Simulation summary

With r2SCAN, we obtain for LaZn3Ga4 (P4/mmm) a La 5d orbital occupancy per atom of 2.5, an occupied La 5d band centre relative to E_F of -2.38 eV, a La 4f orbital occupancy per atom of 0.2, an occupied La 4f band centre relative to E_F of -1.48 eV, a Zn 3d orbital occupancy per atom of 9.9 and an occupied Zn 3d band centre relative to E_F of -7.71 eV.
Calculations on MnPb₂NaCl₈ (P2/m) with r2SCAN+U+rVV10 yield a Pb 6s orbital occupancy per atom of 1.9, an occupied Pb 6s band centre relative to E_F of -6.19 eV, a Pb 6p orbital occupancy per atom of 1.3, a Mn 3d orbital occupancy per atom of 5.1, an occupied Mn 3d band centre relative to E_F of -3.48 eV and a Cl 3p orbital occupancy per atom of 5.5.
Calculations on ScLa₆Ge₂S₁₄ (P3) with r2SCAN yield a Ge 4p orbital occupancy per atom of 2.1, a S 3p orbital occupancy per atom of 4.6 and an occupied S 3p band centre relative to E_F of -4.25 eV.
With r2SCAN, we obtain for PtIrLa₂ (Amm2) a La 5d orbital occupancy per atom of 2.1, an occupied La 5d band centre relative to E_F of -2.72 eV, a La 4f orbital occupancy per atom of 0.2, an occupied La 4f band centre relative to E_F of -2.13 eV, an Ir 5d orbital occupancy per atom of 8.1 and an occupied Ir 5d band centre relative to E_F of -2.13 eV.